Calculated properties

Ge11 Si1 Sn4 [P3m1], neutral Vac_Sn (site 4 of 4), 48-atom supercell, referenced to the pure elements by PBEsol (remark: doubtful: a label or description may not fit the structure that was computed) -> energy of formation -0.4 eV
Fe1 Pt2 W1(100) surface [I4/mmm], film 7.5 angstroms in thickness by PBEsol+DMFT -> largest long-lived d-shell local moment in the paramagnetic state 2.381 Bohr magnetons, instantaneous d-shell moment (maximum over sites) 2.660 Bohr magnetons
Ti2Pd2Ag [P4/mbm] by OFR2 (remark: doubtful: it includes the strain energy of another functional's geometry) -> E_form -0.4 eV per atom
Ge2 Hf1 Zr1 [Pmc21] by PBEsol -> bulk modulus B 138 GPa
Bi1 I2 S2 Sb1 [Pmn21], 2D sheet, 2L by LDA -> E_vac − E_CBM 4.2 eV
Fe8 Mn3 Si5 [Pm-3m] by PBEsol (remark: doubtful: the average over energy may be far from the value at the Fermi level itself, and can even change the other way) -> average DOS within approximately ±0.4 eV of the Fermi level 0.673 states/eV per atom
TaRhCu2 [I-4m2], neutral Rh-on-Ta antisite, 36-atom cell by r²SCAN -> average DOS within approximately ±0.4 eV of the Fermi level 0.502 states/eV per atom
Sc1 Sn1 Sr1, (100) surface slab, slab thickness of about 7 Å, indexed in the ordered cell, Sc atoms nearest the surface replaced with Zr by HSE06 -> average DOS within approximately ±0.2 eV of the Fermi level 0.874 states/eV per atom
Cd5 Hg1 S3 Se1 Te2 [Cm] by optPBE-vdW (remark: doubtful: it includes the strain energy of another functional's geometry) -> E_form -0.5 eV per atom
N3 Zr4 [I4/mmm], neutral C_i, 35-atom cell, N-rich growth conditions by PBEsol -> energy of formation -2.5 eV
Cs3 H5 Mn1 [I4/mcm], neutral Vac_Mn, 36-atom simulation cell by HISS -> computed largest energy gap near the Fermi level 1.470 eV, computed HOMO-LUMO gap 0.061 eV, net spin magnetic moment per cell 13 Bohr magnetons, maximum spin magnetic moment on a single atom 3.849 Bohr magnetons
Cs1 O3(001) surface [P21/c], film 7.7 angstroms in thickness by SOGGA -> E_vac − E_CBM 3.2 eV
Ag1 Cl3 Mg1 [P-31m] by PBEsol -> bulk modulus B 26 GPa
Cd3In2O6 [R3m] by r²SCAN -> E_form -1.4 eV per atom
Ag8 Mg1 Sr3 [Cm], neutral Mg_Sr (next to 12 Ag, 3 Mg and 1 Sr), 36-atom simulation cell by optB88-vdW -> average DOS within approximately ±0.4 eV of the Fermi level 0.471 states/eV per atom
Ag5Al7 [P2/m], Sn substituting for Al (next to 7 Ag and 5 Al), 1 in 14 by r2SCAN+rVV10 -> average DOS within approximately ±0.4 eV of the Fermi level 0.305 states/eV per atom